| Compound | System | Functional | Remark | Result |
|---|---|---|---|---|
| Cd/1H-WS2 free-standing monolayer with two adjacent top-face S monovacancies (one Cd atom) | - | rev-vdW-DF2 on r2SCAN+rVV10 geometries | the same calculation in r2SCAN+rVV10 missed its lab check | E_b at the lowest-energy site, relative to the free atom (positive = bound) -0.11 eV; energy at the penetration transition state, referenced to the free atom 5.71 eV; energy of the most strongly bound site measured from the adatom state on the pristine sheet 0.27 eV; energy at the top of the pass-through path measured from the adatom state on the pristine monolayer 5.87 eV |
| gas-phase oxidative addition Ru(C2H5)Cp(CO) + HBr → RuH(C2H5)CpBr(CO) | - | transition-state theory with Eckart tunneling on PW6B95-D3(BJ)//ωB97X-D3(BJ) | the same calculation in ωB97M-V missed its lab check on rates; may be far slower at low pressure | log₁₀[k_∞(100 °C)/(cm³ molec⁻¹ s⁻¹)] -16.6; log₁₀[k_∞(200 °C)/(cm³ molec⁻¹ s⁻¹)] -15.8; log₁₀[k_∞(300 °C)/(cm³ molec⁻¹ s⁻¹)] -15.2; log₁₀[k_∞(400 °C)/(cm³ molec⁻¹ s⁻¹)] -14.8 |
| Si(111), with one Cl on each top Si atom | etch step (*Si)3SiCl + Br(g) → (*Si)2SiBrCl + *Si• (Br• breaking the Si-Si back bond), 1.15 nm² cell | HSE06-D3(BJ)//r2SCAN+rVV10 with a CCSD(T) cluster correction | not checked against measurements; without the halogen atom's spin-orbit coupling | binding energy of the reactant on the surface before reaction (negative if bound) -0.16 eV; reaction energy ΔE_r from the isolated reactants to the product 0.58 eV |
| m-HfO2(001) on a-SiO2 | O vacancy (charge +2; 0.7 Å into the monoclinic HfO2 from the interface; nearest its centre are O at 2.1 Å, Hf at 2.1 Å and Hf at 2.2 Å) in a stack | PBEsol on HSE06 geometries | atoms' shifts narrowly missed their lab check; one small model of the interface | defect-induced O 1s XPS binding energy shift in the initial-state approximation for an atom located 2.6 Å from the center of the defect, ranked 2nd of the 3 types there in descending order of value 0.83 eV; initial-state O 1s core-level shift (CLS) in binding energy due to the defect for a single atom at 2.6 Å from its centre (highest in value of 3 inequivalent sites there) 0.97 eV; O 1s ΔBE due to the defect (initial state, single atom, r = 2.9 Å from the defect centre) 0.61 eV; defect-induced Si 2p core-level binding energy shift (initial-state approximation, single atom at 2.9 Å from the defect centre, lower-valued of 2 groups there) 0.59 eV; initial-state Si 2p core-level shift (CLS) in binding energy due to the defect for a single atom at 2.9 Å from its centre (higher in value of 2 inequivalent sites there) 0.90 eV; O 1s ΔBE due to the defect (initial state, single atom, r = 3.0 Å from the defect centre) 0.50 eV |
| CH3OH adsorbed on the (111) surface of iridium precovered with 1.9 hfac per nm² | 1.61 nm² cell, hfac: hexafluoroacetylacetonate | optB88-vdW//rev-vdW-DF2 | the same calculation in rev-vdW-DF2 missed its lab check on clean surfaces | adsorption energy (negative values indicate binding) -1.00 eV |
| Se-substitutional Sb in freestanding ML 1T-ZrSe2 | - | HSE06 | a further charge may be stable | most positive thermodynamically stable charge 2 e; lowest thermodynamically stable charge state -1 e |
| heavily P-doped In2O3 (Ia-3) with 3.12% substitution on the In sublattice (9.5×10²⁰ cm⁻³) | periodic array of neutral dopants, site beside 6 O, at the undoped r2SCAN lattice, site symmetry 2, no spin-orbit coupling | TASK on r2SCAN geometries | not checked against measurements | E_F − E_C (rigid-band approximation, undoped host at the same electron concentration) 1.593 eV; density of states at the Fermi energy for a rigid-band model of the pristine host with equal electron density 2.4e+21 per eV per cm³ |
| m-HfO2 | tantalum-hydrogen pair (Ta_Hf–H_i), net spin 0 μB at charge 0 and 1 μB at charge -1 | HSE06 | the host also self-traps holes; such values missed their lab check | emission FWHM at 0 K for hole capture in charge state -1 0.52 eV |